Formula & Space group & Theory & Remark & Result \\
\hline
MgIrZn & I4mm & LDA & - & formation energy per atom -0.3 eV atom⁻¹ \\
LaPtAs & I41md & SevenNet-0 (machine-learned potential) & - & volume 23 Å3/atom \\
Zr2NbMo3 & R-3m & PBEsol & without LO-TO splitting & ω_max(Γ) 329 1/cm \\
Ti3Co2Cu & P4/mmm & rVV10 & - & net magnetization 0.2 μB/atom \\